DFT results

- C20H5F5 [P-1, No. 2]: r2SCAN+rVV10 energy above hull 555 meV/atom, cohesive energy 5.68 eV/atom, density 1.58 g/cm³
- CsTlBr3 [R-3, No. 148]: r2SCAN+rVV10 energy above hull 18 meV/atom, cohesive energy 2.80 eV/atom, density 5.01 g/cm³, formation energy with spin-orbit coupling -1.261 eV/atom